Simulation summary

* Cd₂MgSTe₂ (P3m1, #156): PBEsol formation energy -0.58 eV per atom
* AlGaInB₂Sb₅ (Cm, #8): r²SCAN formation energy 0.13 eV per atom
* Pb₃Si₃C₄Ge₂ (Cm, #8): PBEsol formation energy 0.71 eV per atom
* K₃CsH₄S₂Se₂ (P1, #1): PBEsol formation energy -0.73 eV per atom
* strontium pyrotantalate (C2/m, #12): OFR2 (remark: doubtful: it includes the strain energy of another functional's geometry) formation energy -3.03 eV per atom
* Sn₄Ir₃ (R-3m, #166): optPBE-vdW (remark: doubtful: it includes the strain energy of another functional's geometry) formation energy -0.18 eV per atom
* PdKCsH₄ (I-4m2, #119): r2SCAN+D3(BJ)-ATM (remark: doubtful: it includes the strain energy of another functional's geometry) formation energy -0.33 eV per atom
* GaCu₂AgS₄ (Pmn2₁, #31): GAM (remark: doubtful: it includes the strain energy of another functional's geometry) formation energy -0.16 eV per atom
* LaMg₃Ca₂ (P4/mmm, #123): PBEsol formation energy -0.08 eV per atom
* LuRbFr₂F₆ (Fm-3m, #225): vdW-DF2 (remark: doubtful: it includes the strain energy of another functional's geometry) formation energy -3.56 eV per atom
* CdSiSb₂ (I-42d, #122): r²SCAN formation energy 0.01 eV per atom
* Ga₂Zn₃Mg₃ (Cmcm, #63): r²SCAN formation energy -0.10 eV per atom
* V3B2 (P4/mbm): PET-MAD-S 1.6 (machine-learned potential) formation energy -0.78 eV per atom; vs experiment: formation enthalpy -303.76 kJ/mol (298 K)
* AlGa₂PAs₂ (Imm2, #44): PBEsol formation energy -0.39 eV per atom
* Al₃Ir₂Ca₂ (C2/m, #12): OFR2 (remark: doubtful: it includes the strain energy of another functional's geometry) formation energy -0.72 eV per atom
* SnGe₃O₆ (R3, #146): MACE-MPA-0 (machine-learned potential) (remark: doubtful: it includes the strain energy of another functional's geometry) formation energy -1.55 eV per atom
* InSbO₃ (R-3, #148), two-dimensional crystal, thickness 1 layer: r2SCAN+D3(BJ) formation energy -1.61 eV per atom
* Rh8Pt (I4/mmm): SevenNet-0 (machine-learned potential) formation energy -0.01 eV per atom
* BaEu2Cu6Al3 (C2/m): HSE06 formation energy -0.23 eV per atom
* HgZnMg₂Se₂Te₂ (Amm2, #38): HSE06 formation energy -0.84 eV per atom
* RbAgPtF6 (P312): SevenNet-0 (machine-learned potential) formation energy -1.67 eV per atom
* Nb₂PdTe₄Se₂ (Cm, #8): PET-OMat-S (machine-learned potential) (remark: doubtful: it includes the strain energy of another functional's geometry) formation energy -0.51 eV per atom
* Zr₂Hf (P6/mmm, #191): rMS-RPBEl (remark: doubtful: it includes the strain energy of another functional's geometry) formation energy -0.02 eV per atom
* IrRhNi2Al4 (R-3m): r²SCAN formation energy -0.85 eV per atom